Formula & Space group & System & Functional & Remark & Result \\
\hline
TlPtBiO6 & P312 & -0.8% biaxial strain in the (10-10) plane & SOGGA & - & DOS near EF (about ±0.2 eV) 0.175 states/eV per atom; strain energy per atom 1.138 meV atom⁻¹; mean in-plane stress (negative in compression) -1.461 GPa \\
Co₃MoSi₅ & P3m1 & in the unit cell of MoPt₃Si₅ & r2SCAN+rVV10 & doubtful: a control may not isolate what it is meant to, or may not be quite as described & DOS near EF (about ±0.2 eV) 0.429 states/eV per atom \\
Fe₄W & I4/m & - & r2SCAN+rVV10 & doubtful & DOS near EF (about ±0.2 eV) 1.367 states/eV per atom \\
AlGaZn₂ & C2/m & biaxially strained by +2.4% in the (001) plane, cell otherwise fixed & DFT-PBEsol & doubtful: the k-mesh, or the interpolation on it, may be too coarse & DOS near EF (about ±0.2 eV) 0.319 states/eV per atom; Fermi-surface average of vF 13.17 10⁵ m/s \\
ZnCo₄Si₃ & R3 & biaxially strained by -2.4% in the (0001) plane, cell otherwise fixed & DFT-r2SCAN & - & DOS near EF (about ±0.2 eV) 0.227 states/eV per atom; electron spin polarization in an energy window around EF -16.27 %; highest spin moment of any atom 0.653 μ_B; mean in-plane stress (negative in compression) -14.19 GPa \\
Ni₃Co₃V₂ & Pmmm & - & DFT-r2SCAN & doubtful & DOS near EF (about ±0.2 eV) 0.591 states/eV per atom; electron spin polarization in an energy window around EF -88.45 %; highest spin moment of any atom 1.185 μ_B \\
In₃BN₂Sb₂ & Pm & - & r2SCAN+D4+SOC & - & DOS near EF (about ±0.2 eV) 0.158 states/eV per atom \\
Cd₂Sn₂SeTe₃ & I4/mmm & - & DFT-r2SCAN & - & DOS near EF (about ±0.2 eV) 0.199 states/eV per atom \\
Cu₂PtMn & P4/mmm & external pressure of 2.5 GPa & vdW-DF & - & DOS near EF (about ±0.2 eV) 0.344 states/eV per atom; Fermi-surface average of vF 5.039 10⁵ m/s; electron spin polarization in an energy window around EF -39.21 %; highest spin moment of any atom 3.957 μ_B \\
Co3Ir2Si5 & C2/m & - & v2-sregTM & - & DOS near EF (about ±0.2 eV) 0.480 states/eV per atom \\
Ga₄AuAgPt₂ & Pm & - & optB88-vdW & - & DOS near EF (about ±0.2 eV) 0.271 states/eV per atom \\
Ag₂BaAs₂ & I4/mmm & - & AM05 & - & DOS near EF (about ±0.2 eV) 0.406 states/eV per atom \\
YPdAl5 & P4/mmm & -1% uniaxial strain along [100] & r2SCAN+D3(BJ)-ATM & - & DOS near EF (about ±0.2 eV) 0.284 states/eV per atom; strain energy per atom 1.103 meV atom⁻¹; uniaxial tensile stress (negative in compression) -2.001 GPa \\
CoZr₄ & Ibam & - & DFT-r2SCAN & - & DOS near EF (about ±0.2 eV) 1.171 states/eV per atom \\
Pt₅FeV₂ & Cmmm & - & DFT-r2SCAN & doubtful & DOS near EF (about ±0.2 eV) 0.608 states/eV per atom; electron spin polarization in an energy window around EF -40.50 %; highest spin moment of any atom 3.183 μ_B \\
In₂Au₅Cu & Pmm2 & biaxially strained by +2% in the (010) plane & TM & doubtful: the k-mesh, or the interpolation on it, may be too coarse & DOS near EF (about ±0.2 eV) 0.308 states/eV per atom \\